First-principles data

amorphous HfO2 slab terminated by 6.7 F per nm², tricarbonyl(trimethylenemethane)ruthenium adsorbed on a full inhibitor layer of butanethiol (bound by BuSH + F* → C4H9S* + HF; 4.2 per nm²), less one molecule per cell,, 1.19 nm² cell by rev-vdW-DF2//r²SCAN+rVV10 (remark: not checked against measurements; one patch of a glass that a learned potential made; the slab has a lower form) → energy change on adsorption of the intact molecule (negative if bound) -0.64 eV